With r2SCAN + one-dimensional multiphonon theory with HSE06 coupling, we obtain for the Cᵢ defect in β-Si₃N₄ (M_tot = 1 μ_B at q = -1, M_tot = 0 μ_B at q = -2, metastable state at q = -2) (remark: one vibration describes it poorly; other routes probably dominate; such values missed their lab check badly, and real capture can be far faster) an electron capture cross section by direct multiphonon emission at 300 K for the defect in charge state -1 of 3.2e-24 cm².
With DFT (r2SCAN), we obtain for an O atom (bonded to 2 In and 2 Zn; 3.12 Å from the defect) at an O vacancy (charge +2; the missing O was bonded to 2 In and 2 Zn; nearest metals Zn at 2.0 Å, In at 2.4 Å, In at 2.4 Å, Zn at 3.0 Å and Ga at 3.4 Å) in amorphous In-Ga-Zn oxide (In:Ga:Zn = 1:1:2) (remark: such values missed their lab check; a learned potential made the glass; includes a lasting rearrangement of the glass) a ¹⁷O C_Q of -2.91 MHz and a quadrupole asymmetry parameter η of 0.07.
With hybrid DFT (HSE06), we obtain for interstitial H in amorphous In-Ga-Zn oxide (In:Ga:Zn = 4:2:3) (168-atom sample no. 5, Fermi level at the conduction band minimum, against ½H2) (remark: a learned potential made the glass; not checked against measurements) a defect formation energy at the lowest-energy site, q = +1 of -1.34 eV and a minimum E_form over sites (q = -1, non-hydride structures omitted at q = -1) of 0.92 eV.
With rev-vdW-DF2, we obtain for the fragmentation of a C6 chain adsorbed on Al/Ir-terminated IrAl(110) into surface-bound CCCC and C2 (chain-C6: a chain of bare carbon atoms) (remark: this method missed its lab check) a barrier height from the adsorbed reactant to the transition state of 1.26 eV.
Calculations on the initial uptake of tricarbonyl(trimethylenemethane)ruthenium after the inhibitor acetic acid (100 Pa; a full layer wherever it stays) on disordered RuO2 layer on Ru(0001), with 3.8 OH per nm² (a model of ruthenium's native oxide) versus amorphous SiO2 with 4.1 OH per nm² (precursor pressure at the surface 10 Pa) with transition-state theory on optB88-vdW//r2SCAN+rVV10 (no better than guessing on published processes) (remark: r2SCAN+rVV10 missed its lab check on sticking probabilities; first steps on ideal surfaces, not a film's selectivity; one patch of a glass that a learned potential made; the limits are for a further step that takes 1 s or no time; the reference surface relaxed to a lower form; the slab has a lower form; this approach missed its lab check on selectivity; uptake on SiO2 may be too high; uptake on oxidised Ru is rough) yield a lower limit of the base-10 logarithm of the rate of uptake on oxidised Ru relative to that on SiO₂ at 150 °C of 2.1 and a log10(rox-Ru/r_SiO₂) upper bound (150 °C) of 3.7.
With a collision-limit estimate on r2SCAN-D4//PBE0-D3(BJ), we obtain for the gas-phase reaction CoCl2(OH2) → CoCl2 + H2O (remark: not checked against measurements) a log10 of the upper-bound first-order rate constant (s⁻¹) in the high-pressure limit at 200 °C of 8.6, a log10 of the upper-bound first-order rate constant (s⁻¹) in the high-pressure limit at 300 °C of 9.8 and a log10 of the upper-bound first-order rate constant (s⁻¹) in the high-pressure limit at 400 °C of 10.7.
With vdW-DF2, we obtain for O₃ on NH-terminated TiN(111), with 1 ML NH in the next-layer N sites (1.08 intact molecules per nm²) (remark: not checked against measurements; an idealized termination; at best metastable, as a reacted form is lower in r2SCAN+rVV10; a bond of the surface opens) an adsorption energy E_ads (negative = exothermic) of -3.51 eV.
With DFT (r2SCAN), we obtain for a free-standing 1.12 nm thick (101) film of CuAl2 (space group I4/mcm) (18 atomic layers, both faces Al-terminated and cut 0.34 Å above the next Cu layer) (remark: partly reconstructed from the ideal cut) an electronic density of states at the Fermi energy, N(EF) of 0.313 states/(eV atom).
With r2SCAN+rVV10 on r2SCAN geometries, we obtain for an extra Al atom in amorphous SiBCN with 8% H (charge +1, mean over cells) (remark: not checked against measurements; the glass is a bond-switching model; the guest binds to a flaw of the glass in some cells; a lower path may be missing) an activation barrier for moving 10 Å from the ground-state site of 5.05 eV.
With r2SCAN+rVV10, we obtain for the etch step (*O)3Si(CF3) + HCl(g) → (*O)3SiCl + CHF3(g) (HCl replacing CF3) on low-cristobalite SiO₂(101) carrying 4.9 single silanol (≡Si–OH) sites per nm² (simulation box with 1.63 nm² in-plane area) a Si-Cl distance at the transition state (a bond that the reaction forms) of 2.86 Å, a C-H distance at the transition state (a bond that the reaction forms) of 1.33 Å, a chlorine–hydrogen separation in the transition state for the bond that breaks of 1.75 angstrom, a silicon–carbon separation in the transition state for the bond that breaks of 2.46 angstrom and a lower limit of the transition-state imaginary vibrational frequency of 800 cm-1.
With r2SCAN+rVV10, we obtain for Zn and Si co-doped wurtzite GaN (8.33% and 8.33% of cation sites, respectively) (film orientation (0001), 0% biaxial strain, Ga₄₀Zn₄Si₄N₄₈ simulation cell, one quasi-random structure) a volume/cation of 22.33 Å^3, a c-to-a ratio of 1.631, an average internal cell parameter u, in units of c of 0.3766 and a mean of the two in-plane normal stresses (positive in tension) of 0.0 GPa.
With optB88-vdW//r2SCAN+rVV10, we obtain for the reaction C4H12NOSi* + H2O → C4H13NOSi + OH* at a full inhibitor layer of bis(dimethylamino)dimethylsilane (bound by SiMe2(NMe2)2 + H* → SiC4H12N* + C2H7N; 1.7 per nm²) on amorphous HfO₂ with 6.7×10¹⁴ OH/cm² (1.19 nm² of surface per supercell) (remark: r2SCAN+rVV10 missed its lab check on layers' densities and losses; one patch of a glass that a learned potential made) a ΔE‡ (from the adsorbed state) of 0.54 eV, a transition-state energy relative to the separated reactants of -0.10 eV, a reaction energy from the separated reactants to the adsorbed products of -0.12 eV, a reaction energy between isolated reactants and isolated products of 1.13 eV and an energy of desorption of the volatile product of 1.25 eV.
With PBEsol + Boltzmann transport with a constant relaxation time, we obtain for Ca₅Au₃ (space group I4/mcm) (r2SCAN-relaxed structure) (remark: the same calculation in r2SCAN missed its lab check on Hall coefficients for a constant mean free path; a component's sign depends on the scattering that is assumed) a low-field ordinary Hall constant at 295 K for a field applied along the a direction (positive if hole-like) of -11.2 ×10⁻¹⁰ m³/C, a low-field ordinary Hall coefficient RH at 295 K for B ∥ c of -0.158 ×10⁻¹⁰ m³/C and a direction-averaged ordinary low-field Hall coefficient RH at 295 K (negative for electrons) of -7.50 ×10⁻¹⁰ m³/C.
Calculations on the etch step (*Ge)GeCl3 → *GeCl + GeCl2(g) (GeCl2 leaving; once the site has reacted with 2 Cl2) on Ge(100)(2×1)-Cl, one Cl atop each dimer atom (periodic surface cell, 1.28 nm² in area) with transition-state theory on r2SCAN+rVV10 (remark: this method missed its lab check on barriers; includes the strain of a crowded layer) yield a log10(k [s⁻¹]) of the activated step at 25 °C of 5.3, a log10(k [s⁻¹]) of the activated step at 250 °C of 8.5 and a log10(k [s⁻¹]) of the activated step at 600 °C of 10.2.
Calculations on the band of the bend of OH bonded to two Al (the 3rd highest in wavenumber of 3 such; one mode per cell) at the reacting site before the step O-H* + Hf(MeCp)2Me(OMe) → O-Hf(MeCp)2(OMe)* + CH4 on OH-terminated α-Al₂O₃(0001) with 15.3 bridging OH nm⁻² (computational cell 1.4 nm² in area) with DFT (PBEsol) (remark: not checked against measurements; less sure, as it couples to atoms that were held; rough, from few k-points) yield a total in-plane IR intensity per cell (both components added) of 780 km/mol.
Calculations on a surface Si atom (bonded to Co, and to F and N of the adsorbate; 0.6 Å above the adsorbate-free surface's top heavy atom) beside reacted NF3 (split into N (on Co and Si) and 3 × F (on Si)) on pristine CoSi₂(111) terminated by a complete Si–Co–Si triple layer (θ = 0.91 nm⁻²) with r2SCAN+rVV10 (remark: other products may be lower) yield a Si–Co bond length of 2.13 angstrom, a distance from surface Si to the bonded F atom of the adsorbate of 1.59 angstrom and a distance from surface Si to the bonded N atom of the adsorbate of 1.70 angstrom.
With ωB97M-V//ωB97X-D3(BJ), we obtain for the gas-phase dissociation WO2(NEtMe)2⁺ → WO(NEtMe)2⁺ + O (remark: not checked against measurements) a dissociation energy at 0 K of 5.32 eV.
With DFT (r2SCAN), we obtain for the intrinsic SF on (111) in random-alloy ZB In₀.₂₅Al₀.₇₅P (segregation not included) (remark: this method missed its lab check) a fault energy of 20.5 mJ/m².
Calculations on an Al atom (bonded to 3 F) of gaseous aluminium trifluoride (AlF3) (molecule in vacuo) with r2SCAN ΔSCF on r2SCAN+rVV10 geometries (remark: its lab check passed, but lacked some of these elements; its calibration, in a metal, may not carry over) yield an Al 2p3/2 binding energy (referenced to the vacuum level, calibrated to one measured line) of 83.55 eV.
Calculations on the gas-phase reaction HfH3 → HfH2 + H with r2SCAN-D4//PBE0-D3(BJ) (remark: not checked against measurements) yield a BDE at 298 K of 314.1 kJ mol⁻¹.
With rev-vdW-DF2//r2SCAN+rVV10, we obtain for the reaction GeH2* → GeH* + H* (decomposition of an adsorbed fragment; the group's H moves to a surface Ge atom that is bonded to its site) bridging neighbouring atoms of two dimers in one row (Si and Si) on otherwise bare Si₀.₅Ge₀.₅(001)-2×1 surface, biaxially strained by −2.0% to match the in-plane lattice of Si (slab model with a 2.36 nm² lateral cell) (remark: not checked against measurements; one random arrangement of the alloy) a reaction energy for forming the product at the most favourable site found of -0.34 eV.
Calculations on non-polar orthorhombic (Pbcn) HfO2 with uncompensated vacancies on 6.25% of the O sites (unstrained Hf₃₂O₆₀ supercell) with HSE06 on r2SCAN+rVV10 geometries (remark: not checked against measurements) yield a calculated bandgap energy (counting any defect levels) of 1.13 eV.
Calculations on Pt_6 cluster on the clean ZrN(100) surface (energetically best arrangement flat on the substrate) with r2SCAN+rVV10 yield a r_min(Pt-Pt) within the cluster of 2.59 angstrom, a shortest interatomic distance to Zr in the surface of 2.54 angstrom, a total Bader charge of the cluster of -3.83 e, a cluster-projected net spin moment, Hirshfeld scheme of 0.0 Bohr magnetons and a cluster/support interaction energy with the isolated cluster kept at its adsorbed geometry (positive for attraction) of 18.24 eV.
With B3LYP-D4/C-PCM, we obtain for the second transition state in the aqueous cleavage of the Ge-Ge bond of Ge(GeH3)(OH)2-GeH3 (a cluster model of germanium) by HF with HCl (3 further explicit waters, etchant at 1 mol/L, its parts already together, associative path; at this point: Ge-Ge breaks and 2 H transfers) a distance between the central Ge and the leaving Ge of 3.593 angstrom and a modulus of the imaginary frequency ωi of 42 cm-1.
With optB88-vdW//r2SCAN+rVV10, we obtain for the reaction [C6H6N]* + MoCl5 → Cl* + [C6H6N]MoCl4 at a full inhibitor layer of aniline (bound by aniline + OH* → C6H6N* + H2O; 3.9 per nm²), less one molecule per cell, on amorphous Ta₂O₅ with 4.7×10¹⁴ OH/cm² (1.27 nm² of surface per supercell) (remark: not checked against measurements; an unconfirmed saddle; one patch of a glass that a learned potential made; the adsorbed precursor is ionized, so this holds only at about one per cell; the slab has a lower form) a ΔE‡ (from the adsorbed state) of 0.64 eV.
With r2SCAN ΔSCF, we obtain for a Zn atom (with a share of the trapped electrons; neighbours O at 1.95, 1.98 and 2.08 Å; nearest metal Ga at 2.40 Å; 4.55 Å from the defect) at interstitial H (charge -1; as a hydroxyl; nearest metals Zn at 2.2 Å, Ga at 2.3 Å, Zn at 2.5 Å, Zn at 2.6 Å and Zn at 2.7 Å) in gallium zinc oxide (amorphous, 1 Ga per 5 Zn) (remark: not checked against measurements; a learned potential made the glass; metals trap two of the electrons, and in HSE06 such forms are almost never as stable as charge +1; includes a lasting rearrangement of the glass; without the cell's charged background, about 0.2 eV higher per unit of positive charge) an EB(Zn 2p) − ⟨EB(Zn 2p, defect-free film)⟩ of -0.11 eV.
With rev-vdW-DF2, we obtain for MoCl(ads) → Mo(ads) + Cl(ads) on I-covered Mo(110) (6.2 I atoms/nm²) (slab area 1.12 × 10⁻¹⁴ cm² per cell) (remark: this method puts whole depositions too far uphill) a ΔEr (each adsorbed species calculated separately) of -0.27 eV.
Calculations on Sb on Zn's site in ZnTe (space group F-43m) (with the pure elements as reservoirs) with r2SCAN+rVV10 with HSE06 band edges (remark: not checked against measurements) yield a formation energy ΔEf with the Fermi level at the center of the bandgap of 2.77 eV and a most stable charge state with the Fermi level at midgap of 1 e.
With DFT (PBEsol), we obtain for O atom adsorption on the (111) surface of Ni (space group Fm-3m) (surface: unreconstructed (557), step type: A, terrace width: 12.0 Å, step length per O: 7.3 Å, site: hcp hollow at step, coordination: 2 Ni (edge) + 1 Ni (terrace)) (remark: converged only to about 0.04 eV) a work function change relative to the clean surface of 0.24 eV.
With RPBE + transition-state theory with a kT/h prefactor, we obtain for a Si dangling bond (backed by three Si, a model of the Pb1 centre) near the interface of interface between SiO₂ and Si(001) (0.6 Å into the Si from interface 2, total charge 0, reaction: Si-H + H′2 → Si-H′ + HH′) (remark: one path at one site in one model; the same calculation in HSE06 missed its lab check) an order of magnitude, log10(k/s⁻¹), of the forward rate with zero-point vibrational energy correction at 125 °C of -16.9, an order of magnitude, log10(k/s⁻¹), of the forward rate with zero-point vibrational energy correction at 400 °C of -4.5, a zero-point-corrected log10 of the reverse reaction rate in s⁻¹ at 125 °C of -19.6 and a zero-point-corrected log10 of the reverse reaction rate in s⁻¹ at 400 °C of -6.1.
With PBEsol + Landauer transport, we obtain for the (32-51) twin boundary of TaN with the WC structure (remark: the same calculation in r2SCAN missed its lab check on pure metals' clean boundaries; sensitive to the cell, as the crystal has few channels) a Sharvin-corrected specific resistance of 94.3 fΩ m², a mean electron reflectivity of 80.9 % and a Landauer conductance per unit cross-sectional area of 0.008585 ×10¹⁵ S/m².
With rev-vdW-DF2, we obtain for SiH₃CH₂CHCH₂ on Ni-terminated δ-Ni₂Si(100), axes b < a < c a smallest bond length between C of the adsorbate and Ni of the surface of 2.06 angstrom, a smallest bond length between Si of the adsorbate and Ni of the surface of 2.27 angstrom, a smallest bond length between H of the adsorbate and Ni of the surface of 1.55 angstrom, a largest C-C bond length inside the adsorbate of 1.51 angstrom, a r(C–Si) within the adsorbate of 1.91 angstrom and a longest Si–H bond in the adsorbed species of 1.79 angstrom.